With DFT-PBEsol, we obtain for orthorhombic ScZnCrO4 (#74) a largest atomic spin magnetic moment of 2.414 μB.
Calculations on rhombohedral SrMgNiGa (#160) with DFT-PBEsol yield a minimum optical phonon frequency ω_min at the Γ point (imaginary modes negative) of 87.89 cm⁻¹.
With mBEEF, we obtain for a (1 0 0) slab of orthorhombic K2PtSb2 (#63) (slab thickness = 13.8 Å) a VBM depth below vacuum of 3.1 eV.
Calculations on orthorhombic CaZnSO (#25) with DFT-PBEsol (remark: doubtful) yield a hole effective mass (harmonic mean over directions) of 0.582 m_e.
Calculations on a strontium dopant on a lanthanum site in tetragonal CaLa2Cu3 (#123) (1-in-8 replacement) with rMS-RPBEl yield a N(E) within ~0.4 eV of E_F of 0.775 states/eV per atom.
Calculations on tetragonal ZrTiPd (#107) with EAM (force field) (remark: doubtful: it relaxed to a cell whose proportions differ from the given one's by over 8%; without LO-TO splitting) yield a highest phonon wavenumber at q = 0 (without LO–TO splitting) of 222 cm⁻¹.
With MACE-MPA-0 (machine-learned potential), we obtain for a neutral Ge vacancy (site 3 of 5) in Sn3Ge5Si4 (Cm) (36-atom cell, from the pure elements) a defect formation energy of 1.4 eV.
With DFT (r2SCAN), we obtain for MgBePo2 (P-4m2) a Voigt–Reuss–Hill shear modulus of 18.14 GPa, an isotropic Young's modulus in the Voigt–Reuss–Hill (VRH) scheme of 47.26 GPa, a ν_H of 0.302, a longitudinal wave velocity of the polycrystalline aggregate of 3.246 km/s, a transverse elastic wave velocity in the polycrystal of 1.727 km/s and a Debye temperature (elastic) of 183.3 K.